First-principles data

* Ba$_2$PdAg$_3$Sb$_4$ in P$\bar{4}$m2, tetragonal, point defect H$_{i}^{×}$, 30-atom supercell, referenced to the pure elements: r²SCAN+SOC (remark: doubtful: it includes the strain energy of another functional's geometry) formation energy 0.3 eV
* LaAuIn$_5$ in P4/mmm, tetragonal, point defect La$_{In}^{×}$ (12-fold site), 28-atom supercell, referenced to the pure elements: r²SCAN+SOC (remark: doubtful: it includes the strain energy of another functional's geometry) formation energy 0.0 eV
* MgAl$_2$Se$_4$ in I$\bar{4}$, tetragonal, point defect Vac$_{Al}^{×}$ (site 1 of 2), 35-atom supercell, referenced to the pure elements: PBEsol+D3(BJ) (remark: doubtful: it includes the strain energy of another functional's geometry) formation energy 5.2 eV
* MgCd3Hg4Te8 in Pm, neutral Cd vacancy (site 3 of 3), 32-atom cell, from the pure elements: r²SCAN+rVV10 formation energy 2.5 eV